First-principles data

alpha-cristobalite SiO2 (101) surface carrying 4.9 × 10¹⁴ single silanols/cm², band of the O-H stretch of weakly hydrogen-bonded OH bonded to Hf and Si (mixed with the O-H stretch of hydrogen-bonded OH bonded to Si; one mode per cell) at the reacting site after the step O-HfCl3* + glycol → O-HfCl2(OCH2CH2OH)* + HCl (earlier: HfCl4 binds at O-H and loses Cl as HCl), simulation cell of 1.6 nm²; rev-vdW-DF2 (remark: such values missed their lab check in r2SCAN+rVV10; the product may have lower forms); harmonic wavenumber: 3545 cm-1